interstitial H in amorphous In-Ta-O with an In/Ta atomic ratio of 5/1, averaged over 4 sites, each with 2 In neighbours; hybrid DFT (HSE06) (remark: a learned potential made the glass; probably too shallow; leaves out levels buried in the valence band); filled Kohn-Sham level of H relative to the conduction band minimum, charge -1 -2.27 eV
interstitial H in amorphous In-Ge oxide (In:Ge = 5:1), mean over 3 sites with 1 In around the site; hybrid DFT (HSE06) (remark: a learned potential made the glass; probably too shallow; leaves out levels buried in the valence band); filled Kohn-Sham level of H relative to the conduction band minimum, charge -1 -1.78 eV